Computed values

## Ir (Fm-3m), self-supporting film (orientation (111), thickness 1.11 nm), thickness: 5 atomic layers, top-side adsorbate: ordered F at 7.8 atoms/nm², temperature: 300 K, transport direction: [1-21]
r²SCAN results
remark: not checked against measurements
ballistic conductance divided by width (G_b/W): 21.1 G₀/nm
ballistic conductance normalised to cross-sectional area: 1.47 ×10¹⁵ S/m²
specific ballistic conductance (G/A) divided by its bulk value: 0.740
bulk-normalized conductivity (CRTA, same τ as bulk): 0.556

## RhAl (Pm-3m), self-supporting film (orientation (110), thickness 0.42 nm), at 300 K, for charge transport in the [1-10] direction in a slab of 2 atomic planes
RPBE on rescaled r2SCAN geometries results
remark: not checked against measurements
G_ball/W (ΔE_F = -0.2 eV): 4.90 G₀/nm
G_ball/W (ΔE_F = -0.1 eV): 5.24 G₀/nm
G_ball/W (ΔE_F = +0.1 eV): 6.02 G₀/nm
G_ball/W (ΔE_F = +0.2 eV): 6.74 G₀/nm

## Ru (P6_3/mmc), self-supporting film (orientation (0001), thickness 0.64 nm), at 300 K, for charge transport in the [11-20] direction in a slab of 3 atomic planes
RPBE on rescaled r2SCAN geometries results
remark: not checked against measurements
G_ball/W (ΔE_F = -0.2 eV): 11.7 G₀/nm
G_ball/W (ΔE_F = -0.1 eV): 12.1 G₀/nm
G_ball/W (ΔE_F = +0.1 eV): 13.6 G₀/nm
G_ball/W (ΔE_F = +0.2 eV): 14.0 G₀/nm

## RuSi (Pm-3m), self-supporting film (orientation (110), thickness 1.24 nm), at 300 K, for charge transport in the [1-10] direction in a slab of 6 atomic planes
PBEsol on rescaled r2SCAN geometries results
remark: not checked against measurements
ballistic conductance divided by width (G_b/W): 7.78 G₀/nm
ballistic conductance normalised to cross-sectional area: 0.488 ×10¹⁵ S/m²
specific ballistic conductance (G/A) divided by its bulk value: 1.08
bulk-normalized conductivity (CRTA, same τ as bulk): 0.823

## Mo (Im-3m), self-supporting film (orientation (100), thickness 0.47 nm), at 300 K, for charge transport in the [011] direction in a slab of 3 atomic planes
r²SCAN results
remark: not checked against measurements; magnetic here, unlike the bulk, perhaps spuriously
ballistic conductance divided by width (G_b/W): 7.89 G₀/nm
ballistic conductance normalised to cross-sectional area: 1.29 ×10¹⁵ S/m²
specific ballistic conductance (G/A) divided by its bulk value: 1.12
bulk-normalized conductivity (CRTA, same τ as bulk): 0.801
ratio of majority-spin to total ballistic conductance: 64 %

## NiSi (Pnma), free-standing 1.11 nm thick (001) film, 16 atomic layers, both faces Si-terminated and cut 0.59 Å above the next Ni layer, 300 K, current along [100]
PBEsol on rescaled r2SCAN geometries results
remark: not checked against measurements
ballistic conductance divided by width (G_b/W): 6.40 G₀/nm
ballistic conductance normalised to cross-sectional area: 0.446 ×10¹⁵ S/m²
specific ballistic conductance (G/A) divided by its bulk value: 0.682
bulk-normalized conductivity (CRTA, same τ as bulk): 0.439

## Ag (Fm-3m), free-standing 1.9 nm thick (111) film, 8 atomic layers, 300 K, current along [10-1]
PBEsol + non-self-consistent spin-orbit coupling on rescaled r2SCAN geometries results
remark: not checked against measurements
G_ball/W (ΔE_F = -0.2 eV): 21.6 G₀/nm
G_ball/W (ΔE_F = -0.1 eV): 21.9 G₀/nm
G_ball/W (ΔE_F = +0.1 eV): 22.6 G₀/nm
G_ball/W (ΔE_F = +0.2 eV): 22.8 G₀/nm

## WC (P-6m2), free-standing 1.77 nm thick (10-10) film, 14 atomic layers, unlike faces with the top one C-terminated, 300 K, current along [1-210]
PBEsol on rescaled r2SCAN geometries results
remark: not checked against measurements; functionals differ widely on its moments
G_ball/W (ΔE_F = -0.2 eV): 16.3 G₀/nm
G_ball/W (ΔE_F = -0.1 eV): 15.6 G₀/nm
G_ball/W (ΔE_F = +0.1 eV): 11.8 G₀/nm
G_ball/W (ΔE_F = +0.2 eV): 10.1 G₀/nm

## IrAl (Pm-3m), free-standing 0.45 nm thick (100) film, 3 atomic layers, both faces Al-terminated, 300 K, current along [011]
r²SCAN results
remark: not checked against measurements
ballistic conductance divided by width (G_b/W): 5.34 G₀/nm
ballistic conductance normalised to cross-sectional area: 0.921 ×10¹⁵ S/m²
specific ballistic conductance (G/A) divided by its bulk value: 3.01
bulk-normalized conductivity (CRTA, same τ as bulk): 2.13

## TaAs (I4_1md), self-supporting film (orientation (100), thickness 0.52 nm), at 300 K, for charge transport in the [001] direction in a slab of 3 atomic planes
RPBE on rescaled r2SCAN geometries results
remark: not checked against measurements
ballistic conductance divided by width (G_b/W): 1.28 G₀/nm
ballistic conductance normalised to cross-sectional area: 0.191 ×10¹⁵ S/m²
specific ballistic conductance (G/A) divided by its bulk value: 9.97
bulk-normalized conductivity (CRTA, same τ as bulk): 7.69

## Au (Fm-3m), self-supporting film (orientation (111), thickness 0.95 nm), at 300 K, for charge transport in the [1-21] direction in a slab of 4 atomic planes
PBEsol on rescaled r2SCAN geometries results
remark: not checked against measurements
ballistic conductance divided by width (G_b/W): 10.7 G₀/nm
ballistic conductance normalised to cross-sectional area: 0.879 ×10¹⁵ S/m²
specific ballistic conductance (G/A) divided by its bulk value: 0.995
bulk-normalized conductivity (CRTA, same τ as bulk): 1.02

## TaN (P-6m2), self-supporting film (orientation (0001), thickness 0.72 nm), 5 atomic layers thick, Ta-terminated top and bottom, top side covered with 6.7 ordered O adatoms per nm², current in the [1-100] direction at 300 K
PBEsol on rescaled r2SCAN geometries results
remark: not checked against measurements; a slightly lower magnetic state may exist
ballistic conductance divided by width (G_b/W): 7.35 G₀/nm
ballistic conductance normalised to cross-sectional area: 0.793 ×10¹⁵ S/m²
specific ballistic conductance (G/A) divided by its bulk value: 17.1
bulk-normalized conductivity (CRTA, same τ as bulk): 15.9

## MoP (P-6m2), self-supporting film (orientation (10-10), thickness 1.12 nm), 8 atomic layers thick, inequivalent surfaces, P termination on top, current in the [1-210] direction at 300 K
RPBE on rescaled r2SCAN geometries results
remark: not checked against measurements
G_ball/W (ΔE_F = -0.2 eV): 7.71 G₀/nm
G_ball/W (ΔE_F = -0.1 eV): 7.71 G₀/nm
G_ball/W (ΔE_F = +0.1 eV): 7.30 G₀/nm
G_ball/W (ΔE_F = +0.2 eV): 6.90 G₀/nm

## CoSi2 (Fm-3m), self-supporting film (orientation (111), thickness 1.12 nm), atomic layers: 11, termination: Si on both faces, as-cut spacing to next Si layer: 1.53 Å, temperature: 300 K, transport direction: [10-1]
r²SCAN results
remark: not checked against measurements
ballistic conductance divided by width (G_b/W): 10.3 G₀/nm
ballistic conductance normalised to cross-sectional area: 0.709 ×10¹⁵ S/m²
specific ballistic conductance (G/A) divided by its bulk value: 0.888
bulk-normalized conductivity (CRTA, same τ as bulk): 0.636

## Pt (Fm-3m), self-supporting film (orientation (111), thickness 1.13 nm), at 300 K, for charge transport in the [1-21] direction in a slab of 5 atomic planes
r2SCAN on rescaled PBEsol geometries results
remark: not checked against measurements
G_ball/W (ΔE_F = -0.2 eV): 25.6 G₀/nm
G_ball/W (ΔE_F = -0.1 eV): 27.2 G₀/nm
G_ball/W (ΔE_F = +0.1 eV): 21.7 G₀/nm
G_ball/W (ΔE_F = +0.2 eV): 18.6 G₀/nm

## MoSi2 (I4/mmm), free-standing 0.78 nm thick (001) film, 6 atomic layers, both faces Si-terminated and cut 1.29 Å above the next Mo layer, with 9.7 N atoms/nm² adsorbed in an ordered layer on the top face, 300 K, current along [010]
r²SCAN results
remark: not checked against measurements
ballistic conductance divided by width (G_b/W): 5.03 G₀/nm
ballistic conductance normalised to cross-sectional area: 0.499 ×10¹⁵ S/m²
specific ballistic conductance (G/A) divided by its bulk value: 4.61
bulk-normalized conductivity (CRTA, same τ as bulk): 2.61

## TiSi2 (Fddd), self-supporting film (orientation (001), thickness 1.07 nm), a shortest and c longest, 5 atomic planes, 5.1 ordered O adatoms per nm² on the top side, I ∥ [100] at 300 K
PBEsol on rescaled r2SCAN geometries results
remark: not checked against measurements
ballistic conductance divided by width (G_b/W): 6.23 G₀/nm
ballistic conductance normalised to cross-sectional area: 0.455 ×10¹⁵ S/m²
specific ballistic conductance (G/A) divided by its bulk value: 0.676
bulk-normalized conductivity (CRTA, same τ as bulk): 0.382

## PtAl (P2_13), self-supporting film (orientation (100), thickness 1.71 nm), 14 atomic planes, Al/Pt-terminated top and bottom, each cut 0.92 Å above the next Al/Pt plane, 300 K, J ∥ higher-σ in-plane <100> axis
RPBE on rescaled r2SCAN geometries results
remark: not checked against measurements
G_ball/W (ΔE_F = -0.2 eV): 5.87 G₀/nm
G_ball/W (ΔE_F = -0.1 eV): 4.82 G₀/nm
G_ball/W (ΔE_F = +0.1 eV): 5.87 G₀/nm
G_ball/W (ΔE_F = +0.2 eV): 6.46 G₀/nm

## Rh (Fm-3m), self-supporting film (orientation (111), thickness 0.66 nm), thickness: 3 atomic layers, top-side adsorbate: ordered O at 8 atoms/nm², temperature: 300 K, transport direction: [1-21]
PBEsol on rescaled r2SCAN geometries results
remark: not checked against measurements; functionals differ widely on its moments
ballistic conductance divided by width (G_b/W): 12.8 G₀/nm
ballistic conductance normalised to cross-sectional area: 1.51 ×10¹⁵ S/m²
specific ballistic conductance (G/A) divided by its bulk value: 0.651
bulk-normalized conductivity (CRTA, same τ as bulk): 0.370
ratio of majority-spin to total ballistic conductance: 52 %
ballistic conductance relative to the clean film along the same crystal direction: 0.734

## RuAl (Pm-3m), self-supporting film (orientation (110), thickness 0.42 nm), at 300 K, for charge transport in the [001] direction in a slab of 2 atomic planes
r²SCAN results
remark: not checked against measurements
ballistic conductance divided by width (G_b/W): 5.06 G₀/nm
ballistic conductance normalised to cross-sectional area: 0.930 ×10¹⁵ S/m²
specific ballistic conductance (G/A) divided by its bulk value: 0.734
bulk-normalized conductivity (CRTA, same τ as bulk): 0.503

## Cu (Fm-3m), self-supporting film (orientation (110), thickness 0.76 nm), thickness: 6 atomic layers, top-side adsorbate: ordered F at 5.5 atoms/nm², temperature: 300 K, transport direction: [1-10]
RPBE on rescaled r2SCAN geometries results
remark: not checked against measurements
G_ball/W (ΔE_F = -0.2 eV): 7.62 G₀/nm
G_ball/W (ΔE_F = -0.1 eV): 7.80 G₀/nm
G_ball/W (ΔE_F = +0.1 eV): 8.93 G₀/nm
G_ball/W (ΔE_F = +0.2 eV): 8.21 G₀/nm

## Pd2Si (P-62m), self-supporting film (orientation (10-10), thickness 1.12 nm), 14-atomic-layer slab, both surfaces Pd-terminated, unrelaxed spacing of 0.34 Å to the subsurface Si layer, T = 300 K, transport along [0001]
PBEsol on rescaled r2SCAN geometries results
remark: not checked against measurements
G_ball/W (ΔE_F = -0.2 eV): 5.59 G₀/nm
G_ball/W (ΔE_F = -0.1 eV): 4.54 G₀/nm
G_ball/W (ΔE_F = +0.1 eV): 5.86 G₀/nm
G_ball/W (ΔE_F = +0.2 eV): 5.74 G₀/nm

## NiSi2 (Fm-3m), self-supporting film (orientation (110), thickness 1.71 nm), at 300 K, for charge transport in the [001] direction in a slab of 9 atomic planes
PBEsol on rescaled r2SCAN geometries results
remark: not checked against measurements
ballistic conductance divided by width (G_b/W): 11.9 G₀/nm
ballistic conductance normalised to cross-sectional area: 0.537 ×10¹⁵ S/m²
specific ballistic conductance (G/A) divided by its bulk value: 0.973
bulk-normalized conductivity (CRTA, same τ as bulk): 0.795

## Al3Sc (Pm-3m), self-supporting film (orientation (111), thickness 1.89 nm), thickness: 8 atomic layers, top-side adsorbate: ordered N at 3.5 atoms/nm², temperature: 300 K, transport direction: [1-21]
r²SCAN results
remark: not checked against measurements
ballistic conductance divided by width (G_b/W): 8.32 G₀/nm
ballistic conductance normalised to cross-sectional area: 0.342 ×10¹⁵ S/m²
specific ballistic conductance (G/A) divided by its bulk value: 0.607
bulk-normalized conductivity (CRTA, same τ as bulk): 0.316
ballistic conductance relative to the clean film along the same crystal direction: 0.903

## CoAl (Pm-3m), self-supporting film (orientation (110), thickness 0.4 nm), at 300 K, for charge transport in the [1-10] direction in a slab of 2 atomic planes
GGA-PBEsol results
remark: not checked against measurements; functionals differ widely on its moments
ballistic conductance divided by width (G_b/W): 7.21 G₀/nm
ballistic conductance normalised to cross-sectional area: 1.40 ×10¹⁵ S/m²
specific ballistic conductance (G/A) divided by its bulk value: 3.21
bulk-normalized conductivity (CRTA, same τ as bulk): 2.04
ratio of majority-spin to total ballistic conductance: 42 %

## NbSi2 (P6222), free-standing 0.88 nm thick (0001) film, 4 atomic layers, 300 K, current along [11-20]
PBEsol + non-self-consistent spin-orbit coupling on rescaled r2SCAN geometries results
remark: not checked against measurements
G_ball/W (ΔE_F = -0.2 eV): 6.00 G₀/nm
G_ball/W (ΔE_F = -0.1 eV): 7.02 G₀/nm
G_ball/W (ΔE_F = +0.1 eV): 6.77 G₀/nm
G_ball/W (ΔE_F = +0.2 eV): 5.84 G₀/nm

## WSi2 (I4/mmm), free-standing 2.27 nm thick (110) film, 10 atomic layers, 300 K, current along [1-10]
r²SCAN results
remark: not checked against measurements
G_ball/W (ΔE_F = -0.2 eV): 7.94 G₀/nm
G_ball/W (ΔE_F = -0.1 eV): 6.12 G₀/nm
G_ball/W (ΔE_F = +0.1 eV): 9.71 G₀/nm
G_ball/W (ΔE_F = +0.2 eV): 9.94 G₀/nm

## TaP (I4_1md), self-supporting film (orientation (112), thickness 1.74 nm), 16 atomic layers thick, inequivalent surfaces, Ta termination on top, current in the [11-1] direction at 300 K
RPBE on rescaled r2SCAN geometries results
remark: not checked against measurements; functionals differ widely on its moments
ballistic conductance divided by width (G_b/W): 3.17 G₀/nm
ballistic conductance normalised to cross-sectional area: 0.140 ×10¹⁵ S/m²
specific ballistic conductance (G/A) divided by its bulk value: 4.55
bulk-normalized conductivity (CRTA, same τ as bulk): 2.24
ratio of majority-spin to total ballistic conductance: 46 %

## Nb (Im-3m), self-supporting film (orientation (110), thickness 1.41 nm), at 300 K, for charge transport in the [1-1-1] direction in a slab of 6 atomic planes
PBEsol + non-self-consistent spin-orbit coupling on rescaled r2SCAN geometries results
remark: not checked against measurements
ballistic conductance divided by width (G_b/W): 25.0 G₀/nm
ballistic conductance normalised to cross-sectional area: 1.39 ×10¹⁵ S/m²
specific ballistic conductance (G/A) divided by its bulk value: 0.725
bulk-normalized conductivity (CRTA, same τ as bulk): 0.579

## Os (P6_3/mmc), self-supporting film (orientation (11-20), thickness 1.78 nm), at 300 K, for charge transport in the [1-100] direction in a slab of 13 atomic planes
r²SCAN results
remark: not checked against measurements; the relaxation wasn't fully converged; magnetic here, unlike the bulk, perhaps spuriously; functionals differ widely on its moments
ballistic conductance divided by width (G_b/W): 14.1 G₀/nm
ballistic conductance normalised to cross-sectional area: 0.615 ×10¹⁵ S/m²
specific ballistic conductance (G/A) divided by its bulk value: 0.547
bulk-normalized conductivity (CRTA, same τ as bulk): 0.236
ratio of majority-spin to total ballistic conductance: 51 %

## Mo3Al (Pm-3n), self-supporting film (orientation (100), thickness 0.43 nm), 3 atomic planes ending in Al/Mo at each surface, along whichever <100> direction in the film plane conducts better, 300 K
RPBE on rescaled r2SCAN geometries results
remark: not checked against measurements; functionals differ widely on its moments
G_ball/W (ΔE_F = -0.2 eV): 5.65 G₀/nm
G_ball/W (ΔE_F = -0.1 eV): 4.54 G₀/nm
G_ball/W (ΔE_F = +0.1 eV): 4.73 G₀/nm
G_ball/W (ΔE_F = +0.2 eV): 3.99 G₀/nm

## W (Im-3m), self-supporting film (orientation (110), thickness 0.67 nm), thickness: 3 atomic layers, top-side adsorbate: ordered O at 7 atoms/nm², temperature: 300 K, transport direction: [1-1-1]
r²SCAN results
remark: not checked against measurements
ballistic conductance divided by width (G_b/W): 7.71 G₀/nm
ballistic conductance normalised to cross-sectional area: 0.888 ×10¹⁵ S/m²
specific ballistic conductance (G/A) divided by its bulk value: 1.06
bulk-normalized conductivity (CRTA, same τ as bulk): 0.613
ballistic conductance relative to the clean film along the same crystal direction: 0.661